Simulation summary

At the HSE06 level, Bi2SnAgTe4 (space group P2/m, No. 10) (at 8 GPa) shows a calculated band-gap energy of 0.0 eV. At the r²SCAN level, Pt6CrNb (space group P4/mmm, No. 123) shows a formation energy from the elements of -0.5 eV/atom. According to HSE06+D3(BJ), VZrHfTe6 (space group Cm, No. 8) (spins alternating (001) planes) has a calculated band-gap energy of 0.0 eV. At the r²SCAN level, Ti3RuPt2Si3 (space group P3m1) shows a D_calc of 7.837 g/cm3, a mean nearest-neighbour distance of 2.507 angstrom, an a-axis length of 4.045 angstrom, a lattice parameter c of 10.76 angstrom and a ⟨d⟩ from the Ru site to its 8 NNs of 2.572 angstrom. According to optPBE-vdW, Mn5WZr4 (space group P4/mmm, No. 123) (on the lattice of Ti4WMn5) has a net magnetic moment μ of 0.1 μB per atom. At the PET-OMAD-S (machine-learned potential) level, Sn2YN3 (space group I4/mmm, No. 139) shows a lowest optical phonon frequency at Γ (imaginary shown as negative) of 77.68 1/cm. At the PBEsol level, ordered CuGaS0.5Te1.5 (space group Pc, No. 7) (P1 order with 42% unlike pairs) shows a formation energy from the elements of -0.3 eV/atom. At the r²SCAN level, a two-dimensional crystal of SnNbSe4 (+1% biaxial strain in its plane) shows a density of states within about 0.2 eV of the Fermi energy of 0.468 states/eV per atom, an E_strain of 1.909 meV per atom and a mean in-plane 2D stress (positive = tensile) of 0.677 N/m. At the SOGGA level, Ni4Fe3Co (space group P4/mmm, No. 123) (+3% shear strain between [100] and [001]) shows a net magnetic moment μ of 1.5 μB per atom. According to LDA, B2 strontium monotelluride (at 3 GPa) has a median photon energy hν for optical transitions of 4.105 eV. According to LDA, CuInSn (space group F-43m) has a density of states within about 0.2 eV of the Fermi energy of 0.366 states/eV per atom and a mean Fermi velocity ⟨vF⟩ of 11.91 10⁵ m/s. According to BEEF-vdW, Sc8Si2N2Se3S (space group C2/m) has a volume of 18 Å3/atom.